Calculations on an O vacancy near the interface of amorphous Al2O3 on one-layer MoS2 (2.6 Å from interface 2 in a-Al2O3, coordinated by 3 Al) with HISS (remark: one site in one model; one charge is only metastable; the same calculation in HSE06 missed its lab check) yield a +1/0 transition energy above the valence-band top of single-layer MoS2 of 2.31 eV. With r²SCAN+rVV10, we obtain for an S vacancy with added N near the interface of amorphous SiO2 on monolayer MoS2 (1.5 Å into the monolayer MoS2 from interface 1) (remark: one site in one model; the same calculation in HSE06 missed its lab check) a 0/-1 transition energy above the valence-band top of single-layer MoS2 of 0.63 eV. With HSE06+D3(BJ), we obtain for an O vacancy near the interface of amorphous HfO2 on one-layer MoS2 (3.0 Å from interface 2 in a-HfO2, coordinated by 4 Hf) (remark: one site in one model; one charge is only metastable; a nearby site is lower; a lower state of another sort isn't counted; a lower structure may be missing; this method missed its lab check) a +2/+1 transition energy above the valence-band top of single-layer MoS2 of 2.68 eV, an E_C − ε(+2/+1) for monolayer MoS2 of -0.56 eV, a (+2/+1) charge transition level above the a-HfO2 VBM of 3.57 eV and an E_C − E_t (+2/+1, a-HfO2) of 1.98 eV.